Computed values

crystal	space group	method	remark	formation energy per atom [eV per atom]
Ni2AgAu	P2/m, no. 10	MS-PBEl	-	0.18
GeSb2Se4	R-3m, no. 166	rev-vdW-DF2	doubtful: it includes the strain energy of another functional's geometry	-0.26